First-principles data

DFT (r2SCAN) run on alpha-Ti (P63/mmc, hexagonal) finished: elastic Debye temperature = 431.9 K [experiment: Debye temperature 420 K (hcp, determined near 4 K)]
PET-OMAD-S (machine-learned potential) run on Sn6SSe3Te2 (Pm, monoclinic) finished: volume = 27.3 Å³ per atom
DFT-PBEsol run on α-PbF2 (Pnma) finished: calculated smallest direct gap = 4.397 eV [experiment: PbF2 (cubic, Fm-3m): band gap 5.0 eV]
PET-OMat-S (machine-learned potential) run on TiVO4 (P21/c, monoclinic) finished: volume = 10.5 Å³ per atom
DFT-PBE run on VCoSi (Pnma, orthorhombic), -3% isotropic strain within the (100) plane finished: density of states within about 0.4 eV of the Fermi level = 0.695 states/eV per atom, energy relative to the unstrained cell = 28.39 meV/atom, mean in-plane stress, positive in tension = -12.80 GPa
DFT-PBE run on GeSi4 (R3m, rhombohedral), uniaxial [0001] strain of -1% finished: lattice constant a = 3.909 Å, lattice constant c = 47.28 Å, density = 2.945 g/cm³, mean distance to the nearest neighbour = 2.367 Å, shortest distance from Ge to its first shell of neighbours = 2.399 Å, longest distance from Ge to its first shell of neighbours = 2.410 Å
TPSS run on GaB3N2P2 (P3m1, trigonal) finished: hole mass (harmonic mean over directions) = 0.394 m_e
DFT (r2SCAN) run on Pb2HfZrO6 (P4/mmm, tetragonal) finished: density = 9.090 g/cm³, mean distance to the nearest neighbour = 2.240 Å, lattice constant a = 4.145 Å, lattice constant c = 8.293 Å, mean distance from the Pb site to its 12 nearest neighbours = 2.932 Å